Simulation summary

Ti4WCu3 in P4/mmm by WC => calculated electronic band gap 0.0 eV